Calculated properties

Rh(cyclo-CH2CHCHCHCHCH)* → Rh* + cyclo-CH2CHCHCHCHCH* on Rh(100) / RPBE//rev-vdW-DF2 (remark: this method puts whole depositions too far uphill; a bond is so stretched that an adsorbate may be little more than its pieces) / energy of reaction with all species adsorbed separately: -0.29 eV
surface reaction NH3* + Cl* → NH2* + HCl* on the Al-terminated Ni2Al3(10-11) surface / optB88-vdW//rev-vdW-DF2 (remark: not checked against measurements) / energy of reaction with all species adsorbed separately: 1.28 eV
surface reaction SiH3CH3* → SiH2CH3* + H* on silicon-terminated Mo3Si(110) precovered with 3.7 PF3/nm², 1.35 nm² surface supercell / rev-vdW-DF2 (remark: not checked against measurements; the layer rearranges into a higher form than its reference, and a lower one may exist) / energy of reaction with all species adsorbed separately: -0.08 eV
Al(CH3CH(CH2)CH3)2(ads) + ZrCl4(ads) → Al(CH3CH(CH2)CH3)2Cl(ads) + ZrCl3(ads) on Al-terminated D0₂₃-ZrAl3(110) / r2SCAN+rVV10//rev-vdW-DF2 (remark: this method puts whole depositions too far uphill) / energy of reaction with all species adsorbed separately: 0.64 eV
AlH(CH2CHCH2)* → AlH* + CH2CHCH2* on Al-terminated NiAl(100) / RPBE//rev-vdW-DF2 (remark: this method puts whole depositions too far uphill) / energy of reaction with all species adsorbed separately: -0.94 eV
reaction Si2H6* → 2 SiH3* on Si-terminated tetragonal WSi2(112) precovered with 4.8 CH3 per nm², 1.24 nm² surface supercell / rev-vdW-DF2 (remark: not checked against measurements) / energy of reaction with all species adsorbed separately: -0.07 eV
clean TiO2 anatase (101), reaction SiH3* → SiH2* + H* (further dissociation; following SiH3(NiPr2) → SiH3* + NiPr2*; the grafted Si is bonded to one O of the surface), surface cell area 1.16 nm² / r2SCAN+rVV10 (remark: not checked against measurements) / energy of reaction: 0.96 eV / reaction energy to the product at the most stable site found: 0.10 eV
H elimination from adsorbed cyclo[CH2CH2CH2CH2CH] to cyclo[CH2CH2CH2CHCH]* and H* on the C54-TiSi2(131) surface terminated by both Si and Ti (axes a < b < c) / optB88-vdW//rev-vdW-DF2 (remark: not checked against measurements) / energy of reaction with all species adsorbed separately: 0.28 eV